{"formula": "bare Ru(0001) surface", "case": "ordered monolayer of the carboxylic acid C11H5F17O2 (R-COOH → RCOO* + ½ H2, R = 1H,1H,2H,2H-perfluorodecyl)", "xc": "BEEF-vdW on rev-vdW-DF2 geometries", "remark": "not checked against measurements; a small difference, which magnifies errors", "ΔE per added molecule (2.27 → 2.65 molecules/nm², ΔE < 0 favorable) [eV]": -3.1, "ΔE per added molecule (2.65 → 3.17 molecules/nm², ΔE < 0 favorable) [eV]": -1.8}
{"formula": "bare (100) surface of TiN", "case": "ordered monolayer of the carboxylic acid C9H18O2 (R-COOH → RCOO* + ½ H2, R = octyl)", "xc": "BEEF-vdW on rev-vdW-DF2 geometries", "remark": "not checked against measurements; a small difference, which magnifies errors", "ΔE per added molecule (3.20 → 3.74 molecules/nm², ΔE < 0 favorable) [eV]": -3.4, "ΔE per added molecule (3.74 → 4.48 molecules/nm², ΔE < 0 favorable) [eV]": -2.6}
{"formula": "clean W(110) surface", "case": "inhibitor layer of ethanethiol (bound by EtSH → C2H5S* + ½ H2), 1.48 nm² cell", "xc": "optB88-vdW//r2SCAN+rVV10", "remark": "r2SCAN+rVV10 missed its lab check on layers' densities and losses; the full layer's count is a toss-up", "mean reaction energy of the molecules added between 5.4 and 6.1 per nm² [eV]": -2.03, "mean reaction energy of the molecules added between 6.1 and 6.7 per nm² [eV]": -0.32}
{"formula": "bare m-HfO2(001) surface", "case": "ordered monolayer of the sulfonic acid C8H18O3S (R-SO3H → RSO3* + H*, R = octyl, H* on a surface anion)", "xc": "r2SCAN+rVV10 on rev-vdW-DF2 geometries", "remark": "not checked against measurements; a small difference, which magnifies errors; at one density or more, includes a rearrangement of the surface", "ΔE per added molecule (2.53 → 3.79 molecules/nm², ΔE < 0 favorable) [eV]": -3.6}
{"formula": "amorphous SiO2 with 4.1 OH/nm²", "case": "inhibitor layer of 1,3-diisopropylimidazol-2-ylidene (bound by IiPr + H* → C9H17N2*), 1.45 nm² cell", "xc": "ωB97M-V//r2SCAN+rVV10", "remark": "r2SCAN+rVV10 missed its lab check on layers' densities and losses; one more molecule would fit; one patch of a glass that a learned potential made; the slab has a lower form", "mean reaction energy of the molecules added between 0 and 0.7 per nm² [eV]": -2.44, "mean reaction energy of the molecules added between 0.7 and 1.4 per nm² [eV]": -1.71}
{"formula": "bare (0001)-oriented α-Al2O3 substrate", "case": "ordered monolayer of the amine C18H39N (R-NH2 → RNH2*, R = octadecyl)", "xc": "optB88-vdW on rev-vdW-DF2 geometries", "remark": "not checked against measurements; a small difference, which magnifies errors", "ΔE per added molecule (2.56 → 3.41 molecules/nm², ΔE < 0 favorable) [eV]": -3.7, "ΔE per added molecule (3.41 → 5.11 molecules/nm², ΔE < 0 favorable) [eV]": -2.8}
{"formula": "bare Cu(100) surface", "case": "ordered monolayer of the thiol C11H24OS (R-SH → RS* + ½ H2, R = 11-hydroxyundecyl)", "xc": "rev-vdW-DF2", "remark": "not checked against measurements; without the metal adatoms that real thiolates bind; a small difference, which magnifies errors", "ΔE per added molecule (3.94 → 4.51 molecules/nm², ΔE < 0 favorable) [eV]": -2.2, "ΔE per added molecule (4.51 → 5.26 molecules/nm², ΔE < 0 favorable) [eV]": -2.4}
{"formula": "hydroxylated m-ZrO2(-111) with 4.5 bridging OH/nm²", "case": "inhibitor layer of aniline (bound by aniline + OH* → C6H6N* + H2O), 1.33 nm² cell", "xc": "rev-vdW-DF2//r2SCAN+rVV10", "remark": "r2SCAN+rVV10 missed its lab check on layers' densities and losses", "mean reaction energy of the molecules added between 0 and 0.8 per nm² [eV]": 0.13, "mean reaction energy of the molecules added between 0.8 and 1.5 per nm² [eV]": 0.03, "mean reaction energy of the molecules added between 1.5 and 2.3 per nm² [eV]": 0.05, "mean reaction energy of the molecules added between 2.3 and 3 per nm² [eV]": 0.62}
{"formula": "clean Mo(110) surface", "case": "inhibitor layer of octylphosphonic acid (bound by OctPO3H2 → PC8H18O3* + ½ H2), 1.54 nm² cell", "xc": "rev-vdW-DF2//r2SCAN+rVV10", "remark": "r2SCAN+rVV10 missed its lab check on layers' densities and losses", "mean reaction energy of the molecules added between 3.9 and 4.6 per nm² [eV]": -3.20, "mean reaction energy of the molecules added between 4.6 and 5.2 per nm² [eV]": -1.94, "mean reaction energy of the molecules added between 5.2 and 5.9 per nm² [eV]": -1.36}
{"formula": "bare Au(111) surface", "case": "ordered monolayer of the phosphonic acid C10H6F17O3P (R-PO(OH)2 → RPO3H* + ½ H2, R = 1H,1H,2H,2H-perfluorodecyl)", "xc": "rev-vdW-DF2", "remark": "not checked against measurements; without the herringbone reconstruction; a small difference, which magnifies errors", "ΔE per added molecule (2.29 → 2.75 molecules/nm², ΔE < 0 favorable) [eV]": -1.3, "ΔE per added molecule (2.75 → 3.43 molecules/nm², ΔE < 0 favorable) [eV]": -1.1}